Calculated properties

Crystal; Symmetry; System; Theory; Remark; Result
dissociation of adsorbed H₂O into adsorbed OH and H on O-precovered Rh(111) (11.9 O atoms per nm²); -; simulation cell of 1.01 nm² in the surface plane; r2SCAN+rVV10//rev-vdW-DF2; "not checked against measurements; the slab's lower magnetic state isn't used"; Δ_rE for separately adsorbed species 1.31 eV
sphalerite zinc telluride; -; point defect Alᵢ; r2SCAN+rVV10 with HSE06 band edges; "a lower state may be missing; the guest may have taken a host atom's site"; "ZPL of the conduction-band-to-defect transition (initial charge state +2) 1.75 eV; lattice reorganization energy λ (e⁻ capture, initial q = +2) 0.29 eV; mean phonon energy E_ph for capture of an electron by the +2 charge state 23 meV; lower bound to the Huang-Rhys S factor for electron capture at a centre in charge state +2 12.4; classical barrier for electron capture by multiphonon emission at a center of charge +2 1.87 eV; PL FWHM (300 K, electron capture, initial charge +2) 0.30 eV"
heavily tin-doped Si₃Ge (P-4m2) with 4.17% silicon-site substitution (1.5×10²¹ cm⁻³); -; ordered alloy, periodic array of neutral dopants, site beside 2 Si and 2 Ge, at the undoped r2SCAN lattice, site symmetry mm2, no spin-orbit coupling; LAK on r2SCAN geometries; "the same calculation in HSE06 missed its lab check; another form is close in energy, and other methods may prefer it"; theoretical E_g(doped) − E_g(undoped), taken between host-like band edges -0.082 eV
amorphous InGaZnO4 of low density (5.24 g/cm³); -; "O atom (bonded to 2 In and 1 Zn; 1.68 Å from the defect) at interstitial H (charge -1; as a hydroxyl; nearest metals Ga at 2.5 Å, In at 2.6 Å, Zn at 2.8 Å, In at 3.0 Å and In at 3.1 Å)"; r²SCAN; "not checked against measurements; a learned potential made the glass; metals trap two of the electrons, and in HSE06 such forms are almost never as stable as charge +1; without the cell's charged background, about 0.2 eV higher per unit of positive charge; with the core hole its sign may differ"; "ΔE_B(O 1s, initial state) with respect to the pristine-film O average -0.29 eV; ΔE_B(O 1s, initial state) with respect to the same site in the defect-free cell 0.26 eV"
orthorhombic LaNi₂AsN; Cmcm; r2SCAN-relaxed structure, a < c < b; LAK + Boltzmann transport with a constant mean free path; not checked against measurements; "orbital contribution to the transverse MR ratio (3-axis avg., B·λ = 100 T·nm) 2.0 %; orbital contribution to the transverse MR ratio (3-axis avg., B·λ = 1000 T·nm) 48 %; orbital LMR at B × MFP = 100 T nm (mean of three axes) 0.69 %; orbital LMR at B × MFP = 1000 T nm (mean of three axes) 13 %"
free pair of neutral lithium and manganese atoms; -; lowest-energy electronic solution found, interaction potential in units of the bare nucleus–nucleus Coulomb energy; scalar-relativistic r2SCAN; not checked against measurements; "screening function at an interatomic distance of 0.7 Å 0.0425; screening function at an interatomic distance of 0.8 Å 0.0295; screening function at an interatomic distance of 0.9 Å 0.0204; screening function at an interatomic distance of 1 Å 0.0146; screening function at an interatomic distance of 1.1 Å 0.0108; screening function at an interatomic distance of 1.2 Å 0.00859"
hydroxylated α-Al₂O₃(0001) surface with 15.3 bridging OH groups per nm²; -; "band of the rock of CH3 bonded to Si (mixed with the bend of OH bonded to two Al; the higher in wavenumber of 2 such; 4 modes per cell) at the reacting site after the step O-H* + SiMe2(NMe2)2 → O-SiMe2(NMe2)* + HNMe2, lateral cell size 1.4 nm²"; r2SCAN+rVV10; "such values missed their lab check in r2SCAN+rVV10; the product may have lower forms"; "intensity-weighted ⟨ν̃_harm⟩ 803 1/cm; harmonic wavenumber after deuteration (H → D) 689 1/cm"
NH₂/NH-terminated a-Si₃N₄ (4.3 NH₂ nm⁻², 4.3 NH nm⁻²); -; "I atom (bonded to Hf; one of 4 alike) of intact adsorbed HfI4, surface coverage 0.86 nm⁻²"; HSE06 ΔSCF on r2SCAN+rVV10 geometries; "not checked against measurements; one small patch, and a learned potential made the glass; the surface is metastable, as it has a lower form; at best metastable, as a reacted form is lower"; I 3d5/2 XPS chemical shift referenced to the I atom bonded to Hf in the free HfI₄ molecule -3.34 eV
α-cristobalite SiO2(101) with 4.9 single silanols per nm²; -; "band of the twist of CH2 bonded to C and Si (mixed with the rock of CH3 bonded to C; the higher in wavenumber of 2 such; one mode per cell) at the reacting site after the step O-H* + Si(nPr)Cl3 → O-Si(nPr)Cl2* + HCl, 1.6 nm² cell"; GGA-PBEsol; "not checked against measurements; the product may have lower forms"; IR intensity per cell with the field normal to the surface 0.1 km/mol
gas-phase dissociative ionization e⁻ + HfCp(OMe) → Hf(OMe) + Cp⁺ + 2 e⁻; -; -; B2GP-PLYP-D3(BJ)//ωB97X-D3(BJ); not checked against measurements; thermodynamic threshold (T = 0 K) 12.58 eV
gaseous InCl2(OH2); -; name: aquadichloroindium; binary-encounter-Bethe (BEB) theory on Hartree-Fock orbitals with an ωB97M-V threshold; not checked against measurements; "total ionisation cross section σ_ion for 70 eV electrons 12.2 Å²; total ionisation cross section σ_ion for 100 eV electrons 11.9 Å²; total ionisation cross section σ_ion for 200 eV electrons 9.65 Å²; total ionisation cross section σ_ion for 500 eV electrons 5.82 Å²; total ionisation cross section σ_ion for 1000 eV electrons 3.58 Å²"
single Al atom on freestanding pristine monolayer InSe; -; TS for passing through the sheet; r2SCAN+rVV10; the spin state depends on the k-mesh; "Al magnetic moment (Hirshfeld) 0.01 μ_B; total spin magnetic moment 1 μ_B"
amorphous In-Ga-Zn oxide (In:Ga:Zn = 3:1:2); -; "O atom (of a hydroxyl; neighbours Zn at 1.97 Å (which has 5 O), In at 2.31 Å (5 O), In at 2.34 Å (5 O); H at 0.998 Å; 1.0 Å from the defect) at interstitial H (charge +1; as a hydroxyl; nearest metals Zn at 2.3 Å, Zn at 2.3 Å, In at 2.6 Å, In at 2.9 Å and In at 3.0 Å), 1 eV broadening, energy scale calibrated to ZnO's measured peak"; LAK with a full core hole on r2SCAN geometries; "not checked against measurements; a learned potential made the glass"; "O K-edge σ_abs at peak 1 of 4 0.86 Mb; O K-edge absorption cross section at the 2nd of 4 peaks 0.98 Mb; O K-edge absorption cross section at the 3rd of 4 peaks 1.17 Mb; O K-edge NEXAFS peak height (absolute cross section, 4th of 4 peaks) 0.34 Mb"
cubic molybdenum; Im-3m; self-supporting film (orientation (100), thickness 0.95 nm), 6-atomic-layer film with current flowing along [011] at 300 K; PBEsol + non-self-consistent spin-orbit coupling on rescaled r2SCAN geometries; not checked against measurements; "ballistic Landauer conductance per unit width at μ − E_F = -0.2 eV 13.2 G₀/nm; ballistic Landauer conductance per unit width at μ − E_F = -0.1 eV 13.4 G₀/nm; ballistic Landauer conductance per unit width at μ − E_F = +0.1 eV 10.8 G₀/nm; ballistic Landauer conductance per unit width at μ − E_F = +0.2 eV 9.13 G₀/nm"
gaseous CF4; -; name: carbon tetrafluoride; PBE0-D3(BJ)//ωB97X-D3(BJ); not checked against measurements; adiabatic IE to a weakly bound cationic complex of fragments 14.32 eV
surface reaction Mo(NH₂)(CO)₃(ads) → Mo(NH)(CO)₃(ads) + H(ads) on the Mo/N-terminated (001) plane of β-Mo₂N; -; -; r2SCAN+rVV10//rev-vdW-DF2; the same calculation in rev-vdW-DF2 missed its lab check; transition-state energy relative to the adsorbed reactant 1.15 eV
first intermediate in the aqueous cleavage of the Si-O bond of SiF3-OSi(OH)3 (a cluster model of SiO2) by acid hydrolysis with H3O⁺; -; "3 further explicit waters, etchant at 1 mol/L, associative path; at this point: adduct"; B3LYP-D4/C-PCM; -; length of the Si–O bond to the leaving group 1.622 Å
Y/Ta co-substituted Pca2₁ ZrO₂ (Y on 6.25% of cation sites, Ta on 6.25% of cation sites); -; ε_biax = +2%, (001) film, one Zr₂₈Y₂Ta₂O₆₄ SQS, monodomain, axes: 1 long, 3 along P (P = 0 in fluorite); r²SCAN; not checked against measurements; "e33 -2.54 C/m²; e31 -4.35 C/m²; e32 -2.69 C/m²; e15 -0.76 C/m²; e24 0.43 C/m²"
a regular Si-O bond near the interface of Al2O3 on Si(001); -; 0.0 Å into the Si from interface 1, the upper (001) face of Si against Al2O3, total charge 0, reaction: Si-O + H2O → Si-OH + H-O; HISS + transition-state theory with a kT/h prefactor; "one path at one site in one model; the bonds that change differ from those named; not checked against measurements"; "log10 of the ZPE-corrected forward rate constant in s⁻¹ at 125 °C -15.3; log10 of the ZPE-corrected forward rate constant in s⁻¹ at 400 °C -3.5; log10 k_r (s⁻¹, ZPE-corrected, T = 125 °C) 0.7; log10 k_r (s⁻¹, ZPE-corrected, T = 400 °C) 5.9"
bare AlN(10-10) surface; -; "surface Al atom (bonded to 3 N, and to O of the adsorbate; 0.1 Å below the adsorbate-free surface's top heavy atom) beside intact adsorbed acetylacetone (enol), surface coverage 1.08 nm⁻²"; r2SCAN+rVV10; at best metastable, as a reacted form is lower; "length of the shortest aluminum–nitrogen bond 1.78 Å; longest Al-N bond distance 1.88 Å; bond length between surface Al and adsorbate O 1.92 Å"
gaseous Si(GeH3)F3⁻; -; doublet, anion of: trifluoro(germyl)silane; ωB97X-D3(BJ); -; maximum F–Si–Ge valence angle 156 degrees
amorphous In-Ga-Zn-O (In:Ga:Zn = 2:2:1); -; "O atom (bonded to 3 In and 1 Zn; to 3 In without the defect; 3.26 Å from the defect) at interstitial H (charge +1; as a hydroxyl; nearest metals In at 2.4 Å, In at 2.6 Å, Ga at 2.7 Å, In at 3.1 Å and In at 3.3 Å)"; r²SCAN; "such values missed their lab check; a learned potential made the glass; includes a lasting rearrangement of the glass"; "nuclear quadrupole coupling constant C_Q of ¹⁷O -2.51 MHz; electric field gradient asymmetry parameter 0.52"
pristine W(110); -; "reaction [C2H5O]* + Hf(OtBu)4 → OtBu* + [C2H5O]Hf(OtBu)3 (Hf(OtBu)4 = tetrakis(tert-butoxo)hafnium) at a full inhibitor layer of ethanol (bound by EtOH → C2H5O* + ½ H2; 6.7 per nm²), 1.48 nm² supercell, gas pressure 10 Pa"; transition-state theory on r2SCAN+rVV10; "not checked against measurements; from a constrained structure, not a true saddle; the final products' energy is unknown; with estimated vibrations"; "log10 of the net turnover frequency in s⁻¹ at 150 °C, neglecting competing reactions -59.8; log10 of the net turnover frequency in s⁻¹ at 250 °C, neglecting competing reactions -49.8; log10 of the net turnover frequency in s⁻¹ at 350 °C, neglecting competing reactions -43.0"
SiHF_ads → SiF_ads + H_ads on silicon-terminated TaSi₂(10-12); -; -; harmonic transition-state theory on rev-vdW-DF2; "this method missed its lab check on barriers; the surface itself rearranges"; "log10(k_1/s⁻¹), forward step, T = 200 °C 12.3; log10(k_1/s⁻¹), forward step, T = 300 °C 12.4; log10(k_1/s⁻¹), forward step, T = 400 °C 12.5"